First-principles data

Compound; Space group; Case; Theory; Total energy per atom referenced to zero strain [meV/atom]; Direction-averaged in-plane stress σ_ip (positive for tension) [GPa]
cubic strontium titanium trioxide; Pm-3m; +4.5% biaxial strain in the (001) plane; DFT-LDA; 54.56; 15.38